First-principles data

| Formula | Space group | Case | experimental value | Theory | Result |
|---|---|---|---|---|---|
| BiSF | P6_3mc, No. 186 | (11-20) face, 8.1 Å thick | - | DFT-HSE06 | calculated energy gap 2.88 eV |
| ZrSe3 | P2_1/m, No. 11 | - | optical gap 1.2 eV (ZrSe3 type, optical absorption) | optB88-vdW | calculated width of the largest electronic gap close to EF 0.387 eV; calculated highest occupied to lowest unoccupied eigenvalue gap 0.387 eV |
| CuSbSe | Pnma, No. 62 | - | - | DFT-r2SCAN | unit cell dimension a 12.35 Å; lattice constant b 4.122 Å; unit-cell edge length c 5.849 Å |
| Hg3BeTeS3 | R3m, No. 160 | - | - | DFT-PBEsol | ΔHf -0.31 eV/atom |